DFT results

A surface Ru atom (bonded to O and 9 Ru, and to P of the adsorbate; 1.0 Å below the adsorbate-free surface's top heavy atom; one of 2 alike) beside reacted PH3 (split into PH2 (on Ru) and H (on Ru)) on O(2×2)/Ru(0001) surface with hcp-site O at 1/4 ML coverage (at a coverage of 0.99/nm²) was studied in r²SCAN+rVV10 (remark: other products may be lower), where its bond length d(Ru-O) equals 2.07 Å, its minimum Ru–Ru bond length equals 2.57 Å, its upper end of the Ru–Ru bond-length range equals 2.87 Å and its surface–adsorbate Ru–P bond length equals 2.33 Å.